Simulation summary

HSE predicts that an interstitial hydrogen atom complexed with an oxygen interstitial in monoclinic hafnium dioxide in P2_1/c (charge 0, spin 1/2, about C1 symmetry, nucleus: O with 1 H at 0.97 Å and 3 Hf at 2.26 to 2.38 Å, part of the defect, 2.02 Å from the atom with the most spin) (remark: this charge is never the stable one) has a smallest-magnitude principal value of the ¹⁷O hyperfine tensor of -32.8 MHz, a principal component of A(¹⁷O) with the second-largest magnitude of -34.1 MHz, a largest-magnitude principal value of the ¹⁷O hyperfine tensor of -166 MHz and an A_iso^core(¹⁷O) of 36.9 MHz.
HSE predicts that cobalt incorporated on the gallium sublattice in monoclinic IGZO (InGaZnO4) in P2/m (Ga and Zn ordered in rows, charge 0, spin 2, about Cs symmetry, nucleus: O with 1 Co at 1.87 Å, 1 Ga at 1.89 Å and 1 Zn at 2.01 Å, 1.87 Å from the atom with the most spin, mean of 2 alike) has a smallest-magnitude principal value of the ¹⁷O hyperfine tensor of -11.8 MHz, a principal component of A(¹⁷O) with the second-largest magnitude of -14.8 MHz, a largest-magnitude principal value of the ¹⁷O hyperfine tensor of -23.3 MHz and an A_iso^core(¹⁷O) of 6.54 MHz.
HSE predicts that chromium incorporated on the zinc sublattice in wurtzite zinc(II) oxide in P6_3mc (charge +2, spin 1, about C3v symmetry, nucleus: O with 4 Zn at 1.94 to 1.99 Å, 3.77 Å from the atom with the most spin, mean of 3 alike) has a smallest-magnitude principal value of the ¹⁷O hyperfine tensor of -0.09 MHz, a principal component of A(¹⁷O) with the second-largest magnitude of -0.14 MHz, a largest-magnitude principal value of the ¹⁷O hyperfine tensor of -0.67 MHz and an A_iso^core(¹⁷O) of 0.01 MHz.
HSE gives an aluminum vacancy complexed with an oxygen vacancy in θ-aluminium oxide (charge 0, spin 1/2, on the Al site with 4 O at a mean 1.77 Å and the O site with 3 Al at a mean 1.83 Å, about Cs symmetry, nucleus: O with 2 Al at 1.89 Å, with the most spin) a smallest-magnitude principal value of the ¹⁷O hyperfine tensor of 83.2 MHz, a principal component of A(¹⁷O) with the second-largest magnitude of 84.3 MHz, a largest-magnitude principal value of the ¹⁷O hyperfine tensor of -316 MHz and an A_iso^core(¹⁷O) of 112 MHz.
HSE predicts that manganese incorporated on the gallium sublattice in β-gallia (charge 0, spin 2, on the Ga site with 6 O at a mean 2.00 Å, about C1 symmetry, nucleus: O with 2 Ga at 1.81 to 1.90 Å and 1 Mn at 2.07 Å, 2.07 Å from the atom with the most spin) has a smallest-magnitude principal value of the ¹⁷O hyperfine tensor of -13.0 MHz, a principal component of A(¹⁷O) with the second-largest magnitude of -14.4 MHz, a largest-magnitude principal value of the ¹⁷O hyperfine tensor of -20.9 MHz and an A_iso^core(¹⁷O) of 2.32 MHz.
HSE predicts that rhenium incorporated on the silicon sublattice in alpha-quartz silicon dioxide in P3_221 (charge -1, spin 2, about C2 symmetry, nucleus: O with 2 Si at 1.62 to 1.63 Å, 4.28 Å from the atom with the most spin, mean of 2 alike) (remark: the ground state is unsure) has a smallest-magnitude principal value of the ¹⁷O hyperfine tensor of -0.34 MHz, a principal component of A(¹⁷O) with the second-largest magnitude of -0.42 MHz, a largest-magnitude principal value of the ¹⁷O hyperfine tensor of -1.33 MHz and an A_iso^core(¹⁷O) of 0.17 MHz.
HSE gives an interstitial nitrogen atom in monoclinic zirconium oxide in P2_1/c (charge 0, spin 1/2, about C1 symmetry, nucleus: O with 1 N at 1.38 Å and 3 Zr at 2.18 to 2.35 Å, 1.38 Å from the atom with the most spin) (remark: this charge is never the stable one) a smallest-magnitude principal value of the ¹⁷O hyperfine tensor of 14.2 MHz, a principal component of A(¹⁷O) with the second-largest magnitude of 18.4 MHz, a largest-magnitude principal value of the ¹⁷O hyperfine tensor of -96.9 MHz and an A_iso^core(¹⁷O) of 30.5 MHz.
HSE predicts that nitrogen incorporated on the oxygen sublattice in anatase (titania) (charge +2, spin 1/2, about Cs symmetry, nucleus: O with 1 N at 1.37 Å and 2 Ti at 1.96 to 2.09 Å, 1.37 Å from the atom with the most spin) (remark: this charge is never the stable one) has a smallest-magnitude principal value of the ¹⁷O hyperfine tensor of 14.8 MHz, a principal component of A(¹⁷O) with the second-largest magnitude of 20.0 MHz, a largest-magnitude principal value of the ¹⁷O hyperfine tensor of -126 MHz and an A_iso^core(¹⁷O) of 39.8 MHz.
HSE predicts that a silicon-on-hafnium antisite in hafnon (hafnium orthosilicate) (charge +2, spin 1, about C1 symmetry, nucleus: O with 1 Si at 1.64 Å and 2 Hf at 2.15 to 2.23 Å, 4.46 Å from the atom with the most spin) (remark: a lower, rearranged state exists) has a smallest-magnitude principal value of the ¹⁷O hyperfine tensor of 0.03 MHz, a principal component of A(¹⁷O) with the second-largest magnitude of 0.27 MHz, a largest-magnitude principal value of the ¹⁷O hyperfine tensor of -27.1 MHz and an A_iso^core(¹⁷O) of 7.53 MHz.
HSE predicts that magnesium incorporated on the titanium sublattice in antiferrodistortive strontium titanium oxide (charge -1, spin 1/2, about C1 symmetry, nucleus: O with 1 Ti at 1.82 Å, 1 Mg at 2.03 Å and 3 Sr at 2.61 to 2.83 Å, 2.94 Å from the atom with the most spin) (remark: this charge is never the stable one; some of the distortion may be the host's own) has a smallest-magnitude principal value of the ¹⁷O hyperfine tensor of -0.26 MHz, a principal component of A(¹⁷O) with the second-largest magnitude of -0.35 MHz, a largest-magnitude principal value of the ¹⁷O hyperfine tensor of -13.2 MHz and an A_iso^core(¹⁷O) of 3.60 MHz.
HSE predicts that aluminum incorporated on the lanthanum sublattice in A-lanthanum(III) oxide (charge +1, spin 1/2, about Cs symmetry, nucleus: O with 4 La at 2.38 to 2.44 Å, 2.96 Å from the atom with the most spin, mean of 2 alike) has a smallest-magnitude principal value of the ¹⁷O hyperfine tensor of 1.17 MHz, a principal component of A(¹⁷O) with the second-largest magnitude of 1.28 MHz, a largest-magnitude principal value of the ¹⁷O hyperfine tensor of -8.79 MHz and an A_iso^core(¹⁷O) of 2.66 MHz.
HSE gives an oxygen vacancy complexed with an oxygen vacancy in cubic yttrium(III) oxide in Ia-3 (charge -1, spin 1/2, about C2 symmetry, nucleus: O with 4 Y at 2.22 to 2.34 Å, 2.34 Å from the atom with the most spin, mean of 2 alike) a smallest-magnitude principal value of the ¹⁷O hyperfine tensor of -3.60 MHz, a principal component of A(¹⁷O) with the second-largest magnitude of -4.04 MHz, a largest-magnitude principal value of the ¹⁷O hyperfine tensor of -10.9 MHz and an A_iso^core(¹⁷O) of 1.40 MHz.